{"compound": "elementary step H2* → 2 H* on the Al/Ir-terminated (110) surface of IrAl bearing 2.9 preadsorbed N(CH3)2 per nm²", "system": "1.02 nm² cell", "method": "r²SCAN+rVV10//rev-vdW-DF2", "remark": "not checked against measurements", "ΔE_r (each adsorbed species calculated separately) [eV]": -1.68}
{"compound": "zircon-type hafnium orthosilicate", "system": "titanium–aluminum defect pair (TiHf–AlSi), charge +2, spin 3/2, about C1 symmetry, nucleus: O with 1 Si at 1.63 Å, 1 Hf at 2.27 Å and 1 Ti at 2.30 Å, 4.04 Å from the atom with the most spin", "method": "DD-PBE0 on HSE06 geometries", "¹⁷O isotropic hyperfine coupling constant [MHz]": -25.0, "¹⁷O anisotropic HFCC A_aniso (A∥ = A_iso + 2A_aniso) [MHz]": -17.8, "oxygen-17 quadrupole coupling constant (QCC) [MHz]": 4.34, "atomic spin population (Voronoi partitioning) [electrons]": 0.342}